Simulation summary

Ru4MgSi3 (Im-3m, No. 229); r2SCAN meta-GGA; depth of absorption at 30.4 nm by TDDFT 28.1 nm; depth of absorption at 58.4 nm by TDDFT 7.0 nm; reflectance at 30.4 nm by TDDFT 0.75 %; reflectance at 58.4 nm by TDDFT 25.8 %; depth of absorption at 30.4 nm over that at 58.4 nm 4.0
Ba2GeTe4 (Ama2); HSE06 hybrid DFT; calculated least direct gap 1.61 eV; density 5.09 g/cm³; energy above competing phases 17 meV/atom
In3AsS3 (R3m), (12-32) surface; r2SCAN+rVV10 (remark: perhaps lowered by a distortion); surface energy 0.34 J/m2
(001)-oriented arsenopyrite-type OsAsS surface; r2SCAN+rVV10; surface energy 1.73 J/m2